Calculated properties

tetragonal Tl2CdSnTe4 (thallium cadmium tin telluride) (I-42m)
functional: perturbation theory (r2SCAN)
high-frequency dielectric constant ε∞ used in the AMSET calculation: 11.7

orthorhombic LaBiSe3 (lanthanum bismuth selenide) (Cmcm)
functional: perturbation theory (r2SCAN)
high-frequency dielectric constant ε∞ used in the AMSET calculation: 11.5

BaCuSiTe3 (Pc)
functional: perturbation theory (r2SCAN)
high-frequency dielectric constant ε∞ used in the AMSET calculation: 8.0